Within dielectric-dependent PBE0, the Sm0.9Nb0.1O1.6–GaN interface (remark: a learned potential made the glass; 4f levels left out) is found to have a calculated insulator band gap of 5.39 eV.
the Al0.9Ho0.1O1.29N0.14–GaN interface was studied in dielectric-dependent PBE0 (remark: a learned potential made the glass; 4f levels left out), where its calculated insulator band gap equals 6.32 eV.
the Al0.7Ho0.3O1.5–GaN interface was studied in dielectric-dependent PBE0 (remark: a learned potential made the glass; 4f levels left out), where its calculated insulator band gap equals 6.54 eV.
the La0.8Al0.2O1.5–4H-SiC interface was studied in dielectric-dependent PBE0 (remark: a learned potential made the glass), where its calculated insulator band gap equals 5.49 eV.
Within dielectric-dependent PBE0, the Al0.8Ti0.2O1.6–4H-SiC interface (remark: a learned potential made the glass) is found to have a calculated insulator band gap of 6.31 eV.
Within dielectric-dependent PBE0, the Ba0.7La0.3O1.15–GaN interface (remark: a learned potential made the glass) is found to have a calculated insulator band gap of 4.19 eV.
Within dielectric-dependent PBE0, the Zr0.2Ti0.8O2–GaN interface (remark: a learned potential made the glass) is found to have a calculated insulator band gap of 4.78 eV.
Within dielectric-dependent PBE0, the Nb0.6Ge0.4O2.3–4H-SiC interface (remark: a learned potential made the glass) is found to have a calculated insulator band gap of 6.19 eV.